Calculated properties

At the rev-vdW-DF2 level, the band of the bend of GeH bonded to three Ge (4 modes per cell) beside the reacting site before the step H2S(g) → SH* + H* (at two bonded surface atoms (bare Ge and bare Ge)) on Ge(110) covered with hydrogen except at the reacting site (cell area 1.4 nm²) (remark: not checked against measurements) shows an infrared intensity (per cell, field normal to the surface) of 2.6 km/mol.
At the RPBE level, Te migration along the fcc Rh Σ11 (113)[1-10] symmetric tilt GB (remark: the same calculation in r2SCAN missed its lab check) shows a migration barrier of the pair of substitutional Te and a vacancy on Rh sites (along [1-10]) of 1.16 eV and a migration barrier of the pair of substitutional Te and a vacancy on Rh sites (along [33-2]) of 1.95 eV.